With DFT-r2SCAN, we obtain for TiAu2 in I4/mmm (remark: has imaginary modes; without LO-TO splitting) an ω_max(Γ) of 221 1/cm.

Calculations on hole transport in orthorhombic AgHfF5 in Immm with r2SCAN + SOC yield a Seebeck coefficient at 300 K and a carrier concentration of 1e+18 cm⁻³ of 762 uV/K, a Seebeck coefficient at 300 K and a carrier concentration of 1e+19 cm⁻³ of 564 uV/K, a Seebeck coefficient at 300 K and a carrier concentration of 1e+20 cm⁻³ of 367 uV/K and a Seebeck coefficient at 300 K and a carrier concentration of 1e+21 cm⁻³ of 175 uV/K.

Calculations on Fe3Co4Al in P4/mmm with DFT-r2SCAN yield an average linear thermal expansion coefficient at 300 K of 8.5 ppm/K, a mean coefficient of linear thermal expansion from 300 to 1000 K of 9.2 ppm/K, a direction-averaged linear thermal expansivity at 300 K from a full quasi-harmonic calculation of 8.8 ppm/K, a thermodynamic Gruneisen parameter (300 K) of 1.57, an isochoric temperature derivative of pressure at 300 K of 5.0 MPa/K and a volumetric expansion from zero-point vibrations relative to the static lattice of 0.52 % of volume.

Calculations on alpha-Mg2V2O7 (T = 300 K) with DFT-r2SCAN yield a wavenumber below which modes carry 50% of the heat in a polycrystal with 100 nm grains of 87 1/cm and a wavenumber below which modes carry 90% of the heat in a polycrystal with 100 nm grains of 203 1/cm.

Calculations on TaSeO5 in P1 with DFT-r2SCAN (remark: signs depend on the cell's orientation) yield a second-order non-linear optical coefficient d23 of -0.90 pm/V, a second-order non-linear optical coefficient d32 of -0.48 pm/V, a second-order non-linear optical coefficient d14 of -0.26 pm/V and a second-order non-linear optical coefficient d33 of 0.12 pm/V.

Calculations on tetragonal ordered MgTe0.75Se0.25 in P-4m2 with r2SCAN+rVV10 yield a specific heat at constant volume at 298 K of 0.333 kJ/(kg K).

With r2SCAN + SOC, we obtain for hole transport in orthorhombic MgSeO4 in Pnma a Seebeck coefficient at 300 K and a carrier concentration of 1e+18 cm⁻³ of 680 uV/K, a Seebeck coefficient at 300 K and a carrier concentration of 1e+19 cm⁻³ of 482 uV/K, a Seebeck coefficient at 300 K and a carrier concentration of 1e+20 cm⁻³ of 288 uV/K and a Seebeck coefficient at 300 K and a carrier concentration of 1e+21 cm⁻³ of 115 uV/K.

Calculations on cubic AgAlCr4S8 in F-43m with DFT-r2SCAN yield a cell volume per atom of 18.3 Å3/atom.

Calculations on negative charge carriers (e⁻) in tetragonal K2PtCl4 in P4/mmm with r2SCAN + SOC yield a Seebeck coefficient at 600 K and a carrier concentration of 1e+18 cm⁻³ of -636 uV/K, a Seebeck coefficient at 600 K and a carrier concentration of 1e+19 cm⁻³ of -438 uV/K, a Seebeck coefficient at 600 K and a carrier concentration of 1e+20 cm⁻³ of -246 uV/K and a Seebeck coefficient at 600 K and a carrier concentration of 1e+21 cm⁻³ of -85 uV/K.

Calculations on monoclinic La4N2Te2S in C2/m with r2SCAN+rVV10 yield an average on-site harmonic force constant for lanthanum of 147 N/m, an average on-site harmonic force constant for nitrogen of 144 N/m, an average on-site harmonic force constant for tellurium of 64 N/m and an average on-site harmonic force constant for sulfur of 94 N/m.

With r2SCAN + SOC, we obtain for electrons in BaTeS2 in Imm2 (remark: The undoped crystal's own electrons and holes change the coefficient by 10 μV/K or more up to 10¹⁸ per cm³ at 900 K, and the second set's often at heavier doping and lower temperature too. Those values hang on the gap, and on giving electrons and holes the same relaxation time. r2SCAN usually makes a gap too narrow. HSE06 gives these bands a gap of 1.64 eV) a max. power factor/τ (T = 300 K) of 8.8 ×10¹⁰ W/(m K² s), a max. power factor/τ (T = 600 K) of 26 ×10¹⁰ W/(m K² s) and a max. power factor/τ (T = 900 K) of 41 ×10¹⁰ W/(m K² s).

Calculations on negative charge carriers (e⁻) in orthorhombic Rb2Pt(CN)4 in Imma with r2SCAN + SOC yield a Seebeck coefficient at 900 K and a carrier concentration of 1e+18 cm⁻³ of -652 uV/K, a Seebeck coefficient at 900 K and a carrier concentration of 1e+19 cm⁻³ of -454 uV/K, a Seebeck coefficient at 900 K and a carrier concentration of 1e+20 cm⁻³ of -260 uV/K and a Seebeck coefficient at 900 K and a carrier concentration of 1e+21 cm⁻³ of -74 uV/K.